Simulation summary

Task: estimate the r²SCAN on HSE06 geometries result for Cd at the In position (CdIn) in cubic In₂O₃ (charge 0, spin 1/2, on the In site with 6 O at a mean 2.19 Å, about C2 symmetry, nucleus: In with 6 O at 2.14 to 2.23 Å, 4.33 Å from the atom with the most spin, mean of 2 alike) (remark: the sign means little, as η is near 1).
Answer: ¹¹⁵In nuclear quadrupole coupling constant 119 MHz